Computed values

r²SCAN run on RuCo3Ag (space group R3m) finished: net magnetic moment = 1.26 μB/atom